DFT results

Within PBEsol + dilute-defect thermodynamics, Ru2Al3 (#139) (Ru-rich by 0.2 at.%) (remark: the same calculation in r2SCAN missed its lab check on diffusion in compounds; a lower path may exist; uses lower magnetic states in which it wasn't relaxed) is found to have a Q_eff (E_f + E_m) for diffusion via Ru interstitials, ⊥ c, 300 °C of 5.28 eV.